The (110) surface of TiAu2 [I4/mmm] was studied in r2SCAN, where its electron work function equals 4.75 eV. The (21-34) surface plane of Ti-W-Ru compound Ti7WRu6 [R-3, #148] was studied in r2SCAN, where its electron work function equals 3.84 eV. The (0001) surface plane of Y-Rh compound YRh3 [P63/mmc, #194] was studied in r2SCAN, where its electron work function equals 2.90 eV. The (201) surface plane of Ti-Tc-Fe compound Ti2TcFe [P4/mmm, #123] was studied in r2SCAN, where its electron work function equals 3.80 eV. Within r2SCAN, the (011) surface plane of hafnium zinc nitride Hf2ZnN [Cmcm, #63] is found to have an electron work function of 3.78 eV. The (116) surface plane of PaV2Si2C [I4/mmm, #139] was studied in r2SCAN, where its electron work function equals 4.30 eV. Within r2SCAN, the (111) surface plane of scandium titanium nitride Sc2TiN3 [P4/nmm, #129] is found to have an electron work function of 2.46 eV. Within r2SCAN, the (11-20) surface plane of NiAs-type PtBi is found to have an electron work function of 4.37 eV. Within r2SCAN, the (102) surface plane of BiCuOTe [P4/nmm, #129] is found to have an electron work function of 4.02 eV. Within r2SCAN, the (201) surface plane of erbium palladium germanide ErPd3Ge2 [C2/m, #12] is found to have an electron work function of 3.52 eV. The (10-11) surface plane of Sc-Ta-Re compound Sc2TaRe3 [R-3m, #166] was studied in r2SCAN, where its electron work function equals 3.01 eV. The (001) surface plane of scandium molybdenum germanide ScMoGe [I4/mmm, #139] was studied in r2SCAN, where its electron work function equals 2.90 eV.